{"compound": "Li2HfSe3", "space_group": "C2/m", "method": "r2SCAN meta-GGA", "atomic volume [A^3/atom]": 20.5}
{"compound": "Mg2In2Sn2O9", "space_group": "P-3c1", "method": "r2SCAN meta-GGA", "atomic volume [A^3/atom]": 11.9}
{"compound": "Be49C17N10", "space_group": "F-43m", "method": "HSE06 hybrid DFT", "calculated lowest direct bandgap [eV]": 3.10}
{"compound": "CsAgHfTe3", "space_group": "Cmcm", "method": "r2SCAN+rVV10", "theoretical density [g/cm3]": 6.75, "decomposition energy ΔE_d (compound minus competing phases) [meV per atom]": 39, "cohesive energy [eV per atom]": 3.91, "DOS at the Fermi level [per eV per atom]": 0.02}
{"compound": "Ba8W3Re2O24", "space_group": "R-3m", "method": "r2SCAN meta-GGA", "theoretical density [g/cm3]": 7.34, "decomposition energy ΔE_d (compound minus competing phases) [meV per atom]": 48, "cohesive energy [eV per atom]": 6.03, "DOS at the Fermi level [per eV per atom]": 0.29}
{"compound": "CaNi2O2", "space_group": "I41/amd", "method": "r2SCAN meta-GGA", "magnetization M [μB/atom]": 0.40}
{"compound": "SrY2Sc2Si2S", "space_group": "P4/nmm", "system": "compare: mixture", "method": "DFT-LDA", "calculated E_g (LDA) [eV]": 0.00}
{"compound": "Mn2HfO6", "space_group": "P-31m", "method": "r2SCAN meta-GGA", "bulk modulus B [GPa]": 241}
{"compound": "AlSb", "space_group": "F-43m", "measured": "band gap 1.63 eV (zincblende), smallest direct gap 2.22 eV (300 K, optical)", "method": "QSGW with the vertex", "bandgap E_g (QSGW + vertex) [eV]": 2.02, "minimum direct band gap from QSGW with vertex corrections [eV]": 2.54}
{"compound": "PbBiCu3O4", "space_group": "P2/c", "system": "(100) surface, slab: large", "method": "the study of adsorption in HSE06+D4 (starting from r2SCAN's structures)", "ΔE_ads(CO) at the HSE06-D4 level [eV]": -0.35}
{"compound": "SrLu2S4", "space_group": "Pnma", "method": "r2SCAN+rVV10", "shear modulus G [GPa]": 40, "Young's modulus [GPa]": 102}
{"compound": "CeSi2", "space_group": "I41/amd", "system": "no spin", "method": "r2SCAN meta-GGA", "atomic volume [A^3/atom]": 19.8}
{"compound": "CaTbFe2Si4", "space_group": "Pm", "method": "GGA-PBEsol", "formation enthalpy [eV per atom]": -0.67}
{"compound": "BeCN2", "space_group": "Pna21", "system": "interstitial H", "method": "the study of a defect (r2SCAN, against HSE06's band edges)", "defect formation energy at mid-gap under the most favorable growth conditions [eV]": 4.07}
{"compound": "Zr3Hg2CN", "space_group": "R3m", "method": "r2SCAN meta-GGA", "bulk modulus B [GPa]": 134}
{"compound": "Rb2Li4VSbS8", "space_group": "P-42m", "method": "r2SCAN+rVV10", "formation enthalpy [eV per atom]": -1.14}
{"compound": "Mg3Cr2F12", "space_group": "P21/c", "method": "r2SCAN meta-GGA", "magnetization M [μB/atom]": 0.00}
{"compound": "Hf5Sn3", "space_group": "P63/mcm", "system": "(0001)-oriented surface", "method": "r2SCAN meta-GGA", "γ_surf [J/m2]": 1.62}
{"compound": "Y5Ru4Te5", "space_group": "P4/n", "method": "r2SCAN+rVV10", "formation enthalpy [eV per atom]": -0.86}
{"compound": "BiAlTe3", "space_group": "P21/m", "method": "HSE06 hybrid DFT", "calculated lowest direct bandgap [eV]": 1.09, "calculated E_g^SOC [eV]": 0.44}
{"compound": "Sc3Zr6Hg4B16", "space_group": "C2/m", "method": "r2SCAN meta-GGA", "magnetization M [μB/atom]": 0.00}
{"compound": "Li3Cd4SbTe8", "space_group": "P-4", "method": "HSE06 hybrid DFT", "calculated lowest direct bandgap [eV]": 0.60}
{"compound": "Pt4GaAlGe2", "space_group": "Pm", "method": "r2SCAN meta-GGA", "theoretical density [g/cm3]": 13.23, "decomposition energy ΔE_d (compound minus competing phases) [meV per atom]": 9, "cohesive energy [eV per atom]": 5.31, "DOS at the Fermi level [per eV per atom]": 0.21}
{"compound": "RhSn4", "space_group": "P3121", "system": "(10-10) surface", "method": "r2SCAN meta-GGA", "γ_surf [J/m2]": 0.76}